Within r2SCAN+rVV10, the reaction O-H* + O-Si(OH)3* → (O)2Si(OH)2* + H2O (condensation; following O-H* + SiCl4 → O-SiCl3* + HCl and then O-SiCl3* + H2O → O-SiCl2(OH)* + HCl and then O-SiCl2(OH)* + H2O → O-SiCl(OH)2* + HCl and then O-SiCl(OH)2* + H2O → O-Si(OH)3* + HCl; the grafted Si is bonded to one O of the surface) on amorphous SiO<sub>2</sub> with a surface OH density of 4.1 nm⁻² (A<sub>cell</sub> = 1.45 nm²) (remark: one patch of a glass that a learned potential made) is found to have a d_Si–O (newly formed bond, final state) of 1.67 Å and a d_H–O (newly formed bond, final state) of 0.97 Å.